First-principles data

Compound  Space group  System  Functional  Result
RbICl₂  P6₃/mmc  -  HSE06 hybrid DFT  electron band mass 0.97 m_0
Mg₄Te₃Se  Pmm2  -  r2SCAN meta-GGA  orientationally averaged electronic relative permittivity ε_r,∞ 4.830; n_avg (long-wavelength limit, mean over directions) 2.198
TiIn  P4/mmm  -  MACE-MPA-0 (machine-learned potential)  frequency of the lowest Γ-point optical mode (negative values denote imaginary frequencies) 134.1 cm⁻¹
SrPtO3  Imma  -1% biaxial strain in the (100) plane  DFT (PBEsol)  frequency of the lowest Γ-point optical mode (negative values denote imaginary frequencies) -30.09 cm⁻¹
Pb₄MgS₅  R-3m  external pressure of 0.5 GPa  DFT-LDA  mean atomic volume 23.0 Å³/atom
PbZn₃TeSSe₂  Cm  -  DFT-LDA  E_f -0.50 eV per atom
Cd₅S₃Se₂  I-4m2  +2% uniaxial deformation along [001]  Stillinger-Weber (force field)  frequency of the lowest Γ-point optical mode (negative values denote imaginary frequencies) 61.28 cm⁻¹
Sc2Te  I4/mmm  -  DFT (PBEsol)  bulk elastic modulus 78 GPa